Computed values

Crystal & Case & Theory & Remark & Adsorption energy (negative if bound) [eV] \\
\hline
SiH(CH3)3 on I-precovered Mo(110) (5.3 I/nm²) & 1.12 nm² cell & r2SCAN+rVV10//rev-vdW-DF2 & the same calculation in rev-vdW-DF2 missed its lab check on clean surfaces & -0.36 \\